First-principles data

KRbS3 [Cmc2_1] (uniaxial strain ε = +3% along [001]) was studied in HSE06@PBE, where its theoretical energy band gap equals 2.37 eV.